Simulation summary

## orthorhombic ordered Hg0.2Cd0.8S0.6Se0.4 in Imm2, orthorhombic
PET-MAD-S 1.6 (machine-learned potential) results
formation energy: -0.68 eV/atom

## orthorhombic Zr3Bi2Sn in Cmcm, orthorhombic
PBEsol results
formation energy: -0.44 eV/atom

## hexagonal LiK2F6 in P-62m, hexagonal
r²SCAN results
remark: doubtful: a missing or small moment may come from starting with too little spin, or none
formation energy: -1.73 eV/atom

## CaHfPb2O6 in P4mm
r²SCAN results
formation energy: -2.32 eV/atom

## monoclinic Mn5Ge2 in C2/c, monoclinic
PET-OMat-S (machine-learned potential) results
formation energy: -0.04 eV/atom

## rhombohedral Pb3SeO6 in R-3, rhombohedral
PBEsol results
formation energy: -0.99 eV/atom

## hexagonal CaFe5 in P6/mmm, hexagonal
PBEsol results
formation energy: 0.19 eV/atom

## orthorhombic In2Se in Pnnm, orthorhombic
PBEsol results
formation energy: -0.23 eV/atom

## tetragonal LuFe2CoC in P4/mmm, tetragonal
HSE06 results
formation energy: 0.01 eV/atom

## trigonal La2S2Te in P-3m1, trigonal
HSE06 results
formation energy: -2.28 eV/atom

## cubic Zn2SiSe4 in Fd-3m, cubic
PET-OMat-S (machine-learned potential) results
formation energy: -0.33 eV/atom

## orthorhombic ordered Ta0.5Nb0.5W in Pmmm, orthorhombic
SevenNet-0 (machine-learned potential) results
formation energy: -0.15 eV/atom

## rhombohedral Pb3Cd2S5 in R-3m, rhombohedral
LAK results
remark: doubtful: it includes the strain energy of another functional's geometry
formation energy: -0.75 eV/atom

## tetragonal Fe2InO in I41/amd, tetragonal
BEEF-vdW results
remark: not the ground state
formation energy: -0.20 eV/atom

## LiSeAsTe in Cm
PET-OMat-S (machine-learned potential) results
formation energy: -0.41 eV/atom

## W2RuNi2Si4 in P3m1
HSE06 results
formation energy: -0.08 eV/atom